Computed values

When NbVO5 (P2_1/c) is calculated with r2SCAN+U+rVV10, the shear modulus is 34 GPa and the Young modulus is 78 GPa.
We ran GGA-PBEsol on Ti2B2C (P63/mmc) and found that its shear modulus is 237 GPa and its Young modulus is 546 GPa.
When CsZnGaTe3 (C2/c) is calculated with r²SCAN, the shear modulus is 11 GPa and the Young modulus is 29 GPa.
When Sc6In2O (Fm-3m) is calculated with r²SCAN, the shear modulus is 43 GPa and the Young modulus is 110 GPa.
When ordered Ge0.5Si0.5P (R3m) is calculated with r²SCAN, the shear modulus is 23 GPa and the Young modulus is 56 GPa.
We ran r2SCAN+rVV10 on CoRhSe3 (R-3) and found that its shear modulus is 65 GPa and its Young modulus is 166 GPa.
We ran r²SCAN on Y2AlTeSeBr3Cl2 (C2) and found that its shear modulus is 5 GPa and its Young modulus is 13 GPa.
When Be3PdTe4 (P4_2/mmc) is calculated with r2SCAN+rVV10, the shear modulus is 21 GPa and the Young modulus is 57 GPa.